{"compound": "Cu2Al3", "space_group": "P-3m1", "system": "Al on Cu's site", "method": "r2SCAN + dilute-defect thermodynamics with r2SCAN vibrations", "remark": "not checked against measurements", "log10 ceq (per lattice site) at 400 °C, stoichiometric composition": -9.2, "base-10 logarithm of the equilibrium number of defects per lattice site at 400 °C in off-stoichiometric material with 0.2 at.% excess aluminum": -9.1, "base-10 logarithm of the equilibrium number of defects per lattice site at 400 °C in off-stoichiometric material with 0.2 at.% excess copper": -9.4}
{"compound": "monoclinic Ga2O3", "system": "Cr_Ga defect, octahedral Ga site, neutral, 3 unpaired electrons, 1e20 defects/cm³, axes b < c < a", "method": "PBEsol (partly with r2SCAN force constants) + T-matrix and Boltzmann transport", "remark": "the same calculation in r2SCAN missed its lab check; leaves out scattering by the defect's spin or reorientation", "lattice thermal conductivity κ_lat in the [100] direction at 300 K [W/(m·K)]": 12.5, "lattice thermal conductivity along the b axis at 300 K [W/(m·K)]": 20.7, "lattice contribution to the thermal conductivity normal to both the a and b axes at 300 K [W/(m·K)]": 16.4}
{"compound": "C", "space_group": "Fd-3m, cubic", "system": "Cu_C defect, charge +1, spin 1, about C3v symmetry, nucleus: C with 4 C at 1.52 to 1.55 Å and 1 Cu at 2.48 Å, 2.48 Å from the atom with the most spin, mean of 3 alike", "method": "DD-PBE0 on HSE06 geometries", "isotropic ¹³C hyperfine coupling constant [MHz]": -6.38, "dipolar ¹³C hyperfine coupling constant T (A∥ = a_iso + 2T) [MHz]": 0.86, "Voronoi spin population of the atom [electrons]": 0.002}
{"compound": "aqueous-phase Si–N bond breaking by H3PO4 in silicon nitride modeled by the Si(OH)3-NH2 cluster", "system": "associative pathway, 2 additional explicit waters, etchant concentration 1 mol/L", "method": "PBE0-D3(BJ)/SMD//B3LYP-D4", "remark": "this method missed its lab check; the change with temperature is unreliable; ωB97M-V's Si-N barriers are far below those from measured etch rates", "log10 of the reaction rate per bond in 1/s from the Eyring equation at 80 °C with 1 M etchant": 8.9, "log10 of the reaction rate per bond in 1/s from the Eyring equation at 160 °C with 1 M etchant": 9.7}
{"compound": "Nb segregated at the Σ9 (221)[1-10] symmetric tilt grain boundary in bcc Mo", "system": "Γ = 1/0.89 atoms/nm²", "method": "DFT (r2SCAN)", "remark": "not checked against measurements", "surface binding energy of the solute relative to a substitutional site in bulk Mo, negative for binding, at the most stable site on either fracture surface [eV]": -0.20}
{"compound": "substitutional Cl at the O site in a-InGaZnO with In:Ga:Zn = 3:2:1", "system": "first shell of the O site before the defect is introduced: Ga at 1.97 Å, In at 2.12, 2.19 and 2.22 Å", "method": "HSE06 (relaxed in HSE06)", "remark": "a learned potential made the glass; not checked against measurements; one site in one model", "Ec − ε(−/+) [eV]": -1.09}
{"compound": "Al on W's site in a stack of orthorhombic Hf0.5Zr0.5O2 between W(001) electrodes", "system": "electrode plane in contact with the oxide, interface 1, first shell of 2 Hf + 8 W, defect coverage 7.5×10¹³ cm⁻²", "method": "DFT (PBEsol)", "remark": "one site in one model", "net atomic charge of Al from Bader analysis [e]": 0.50}
{"compound": "the first transition state in the aqueous cleavage of the Si-N bond of Si(NH2)3-NH2 (a cluster model of silicon nitride) by HF with H3O⁺", "system": "3 further explicit waters, etchant at 1 mol/L, its parts already together, associative path; at this point: Si-O forms", "method": "B3LYP-D4/C-PCM", "length of the Si–N bond to the leaving group [Å]": 1.810, "imaginary frequency magnitude [cm-1]": 80, "internuclear distance of the nascent Si–O bond [Å]": 2.896, "angle between the forming bond and the leaving-group bond [°]": 68}
{"compound": "pristine TiC(100) surface", "system": "etch step HF(g) → F (on 1 Ti) + H (on 1 C) (HF breaking its H-F bond), surface area of 1.21 nm² per cell", "method": "r2SCAN+rVV10", "remark": "not checked against measurements", "barrier height measured from the adsorbed state [eV]": 0.02, "apparent activation barrier relative to the separated reactants [eV]": -0.53, "Eb,rev [eV]": 0.75}
{"compound": "α-cristobalite SiO2(101) with 4.9 single Si-OH groups per nm²", "system": "etch step (*O)2SiF2 + HF(g) → (*O)SiF3 + *OH (HF breaking the Si-O back bond; once the site has reacted with 1 HF), surface area of 1.63 nm² per cell", "method": "transition-state theory on ωB97M-V//r2SCAN+rVV10", "remark": "r2SCAN+rVV10 missed its lab check on barriers; a higher saddle may lie on the way", "log10 of the gas-surface reaction rate per open site in s⁻¹ at 1 Torr and 25 °C, gas phase as the initial state": -12.2, "log10 of the gas-surface reaction rate per open site in s⁻¹ at 1 Torr and 250 °C, gas phase as the initial state": -6.3, "log10 of the gas-surface reaction rate per open site in s⁻¹ at 1 Torr and 600 °C, gas phase as the initial state": -3.0, "log10 of the first-order rate constant in s⁻¹ for reaction of the adsorbed reactant at 25 °C": -11.0, "log10 of the first-order rate constant in s⁻¹ for reaction of the adsorbed reactant at 250 °C": -1.2, "log10 of the first-order rate constant in s⁻¹ for reaction of the adsorbed reactant at 600 °C": 4.0}
{"compound": "hydroxylated m-ZrO2(-111) with 4.5 bridging OH/nm²", "system": "reaction O-H* + Hf(NMe2)4 → O-Hf(NMe2)3* + HNMe2 (Hf(NMe2)4 = tetrakis(dimethylamido)hafnium) at a full inhibitor layer of butanethiol (bound by BuSH + OH* → C4H9S* + H2O; 3.0 per nm²), less one molecule per cell,, A = 1.33 nm² per cell", "method": "rev-vdW-DF2//r2SCAN+rVV10", "remark": "not checked against measurements; the separated products may be too high", "reaction energy from the separated reactants to the separated products [eV]": -0.58}
{"compound": "reaction Ni(iPr-dad)2* → Ni(CH3CH(CH3)NCHCHNC(CH3)CH3)(iPr-dad)* + H* on Al/Ni-terminated NiAl(110) precovered with 12.2 Al per nm²", "system": "1.64 nm² cell, iPr-dad: 1,4-diisopropyl-1,4-diazabutadiene", "method": "RPBE//rev-vdW-DF2", "ETS relative to the gas-phase reactant [eV]": 1.29}